Computed values

amorphous InGaZnO4 of low density (5.53 g/cm³), O atom (bonded to 1 In, 1 Ga and 1 Zn; 3.56 Å from the defect) at interstitial H (charge +1; as a hydroxyl; nearest metals Zn at 2.5 Å, Ga at 2.5 Å, Zn at 2.5 Å, Ga at 2.7 Å and Zn at 3.0 Å) by LAK on r2SCAN geometries (remark: such values missed their lab check; a learned potential made the glass) => NQCC C_Q for ¹⁷O 5.11 MHz